DFT results

At the r²SCAN with spin–orbit coupling level, AgCuHgSiS$_{4}$ (I-4) (remark: The undoped crystal's own electrons and holes change the coefficient by 10 μV/K or more up to 10¹⁸ per cm³ at 600 K and up to 10¹⁹ at 900 K, and the second set's often at heavier doping and lower temperature too. Those values, of which some even have their sign reversed, hang on the gap, and on giving electrons and holes the same relaxation time. r2SCAN usually makes a gap too narrow. HSE06 gives these bands a gap of 1.45 eV) shows an intrinsic σ/τ at 600 K of 0.021 ×10¹⁸ per Ω m s and an intrinsic σ/τ at 900 K of 0.28 ×10¹⁸ per Ω m s.

According to HSE06 with spin–orbit coupling, YAuTe$_{2}$ (Amm2) has a ratio of c-axis electrical conductivity to relaxation time at 300 K without doping of 3.2 ×10¹⁸ per Ω m s, a ratio of c-axis electrical conductivity to relaxation time at 600 K without doping of 3.2 ×10¹⁸ per Ω m s and a ratio of c-axis electrical conductivity to relaxation time at 900 K without doping of 3.5 ×10¹⁸ per Ω m s.

According to r²SCAN with spin–orbit coupling, cubic cesium potassium antimonide has an intrinsic σ/τ at 900 K of 0.0010 ×10¹⁸ per Ω m s.

According to HSE06 with spin–orbit coupling, OsSbTe (P2$_{1}$/c) has an intrinsic σ/τ at 900 K of 0.0024 ×10¹⁸ per Ω m s.